Computed values

SCAN run on YBi3O6 (R3) finished: ΔEf = -1.79 eV atom⁻¹
r²SCAN run on Ca2Pt4Ge3 (Cmce) finished: ΔEf = -0.83 eV atom⁻¹
r²SCAN run on Al38VN39 (P31m) finished: ΔEf = -1.58 eV atom⁻¹
r²SCAN run on Na2TiN2 (C2/c) finished: ΔEf = -0.91 eV atom⁻¹
r²SCAN run on Zn3C4H4Cl6 (P-1) finished: ΔEf = -0.77 eV atom⁻¹
r²SCAN run on NaNb8O14 (Pbam) finished: ΔEf = -2.64 eV atom⁻¹
r²SCAN run on CsZr28Se30 (Pmm2) finished: ΔEf = -1.55 eV atom⁻¹
r²SCAN run on MgCoGa2 (Pnma) finished: ΔEf = -0.22 eV atom⁻¹